DFT results

Br1 I5 Tl2 V1 [No. 107] by r2SCAN meta-GGA (remark: doubtful: the gap is so narrow that the bands may be inverted) → conduction-band effective mass 1.19 m_e